Simulation summary

TASK run on tetragonal calcium thioaluminate (CaAl2S4) (I422) finished: electron effective mass m* = 0.65 m_0
PBEsol+D3 run on Au2MgSiSe2Te2 (C2) finished: electron effective mass m* = 0.38 m_0
DFT (PBEsol) run on rhombohedral Na2SiTeO6 (R3) finished: electron effective mass m* = 0.51 m_0
DFT (PBEsol) run on tetragonal InAl2NP2 (I-4m2) finished: electron effective mass m* = 0.08 m_0
TPSS run on tetragonal CsBe4As3 (P4/mmm) finished: electron effective mass m* = 0.36 m_0
SCAN run on Rb3KO2 (P-4m2) finished: electron effective mass m* = 0.37 m_0
r2SCAN+D3(BJ)-ATM+SOC run on trigonal RbKAgRhH6 (P3m1) finished: electron effective mass m* = 0.71 m_0
DFT (LDA) run on rhombohedral Ag2ZrCl6 (R-3) finished: electron effective mass m* = 1.35 m_0
DFT (PBEsol) run on trigonal LaInCu2O4 (P-3m1) finished: electron effective mass m* = 0.42 m_0
r2SCAN+SOC run on MgCu2SiSe4 (I-42m) finished: electron effective mass m* = 0.16 m_0
HSE06+D3(BJ) run on monoclinic Y4Ge2BrCl3 (Cm) (remark: doubtful) finished: electron effective mass m* = 0.27 m_0
DFT (PBEsol) run on tetragonal Ca4BiTe2I (I4/mmm) (remark: doubtful) finished: electron effective mass m* = 0.32 m_0
DFT (PBEsol) run on hexagonal barium gallate (BaGa2O4) (P6322) finished: electron effective mass m* = 0.35 m_0
DFT (r2SCAN) run on monoclinic Sn3PbO8 (Pm) finished: electron effective mass m* = 0.18 m_0
DFT (PBEsol) run on cubic K2CaZnF6 (Fm-3m) finished: electron effective mass m* = 0.53 m_0
DFT (PBEsol) run on Zn5Se2Te3 (I-4m2) finished: electron effective mass m* = 0.08 m_0
DFT (LDA) run on tetragonal CsRb3S2 (P-4m2) finished: electron effective mass m* = 0.34 m_0
DFT (r2SCAN) run on monoclinic FrBrCl (C2/m) finished: electron effective mass m* = 1.32 m_0
DFT (r2SCAN) run on monoclinic CdHg2ZnTe4 (Cm) finished: electron effective mass m* = 0.03 m_0
WC run on monoclinic Rb2PdCdHgCl8 (Cm) (remark: doubtful) finished: electron effective mass m* = 2.50 m_0
DFT (LDA) run on Y2Se2S (P-1) finished: electron effective mass m* = 0.39 m_0
DFT (LDA) run on tetragonal NaRb2TeF (P4/mmm) finished: electron effective mass m* = 0.24 m_0
hybrid DFT (HSE06) run on rhombohedral GeSi7C8 (R3m) finished: electron effective mass m* = 0.54 m_0
hybrid DFT (HSE06) run on monoclinic ZnHgTeSe (Cm) finished: electron effective mass m* = 0.06 m_0